Computed values

| crystal | space group | theory | mean nearest-neighbour distance of P [Å] |
|---|---|---|---|
| LiSePS | Pm | DFT-PBEsol | 2.072 |